First-principles data

A neutral In monovacancy (site 1 of 3) in In3Ga2AlAs6 (Pm, #6) (24-atom supercell, referenced to the pure elements) was studied in r2SCAN+D4 (remark: doubtful), where its formation energy equals 3.50 eV.
Within r2SCAN, a neutral As monovacancy (next to 3 Al and 1 Ga) in Ga3Al2P2As3 (Cm, #8) (30-atom supercell, referenced to the pure elements) is found to have a formation energy of 4.24 eV.